PBEsol gives Hf2NbZr3GeSi2 in Amm2 a heat of formation of -0.65 eV per atom.
HSE06+D3(BJ) predicts that AsSeCl in P3m1, trigonal (remark: doubtful: it includes the strain energy of another functional's geometry) has a heat of formation of -0.37 eV per atom.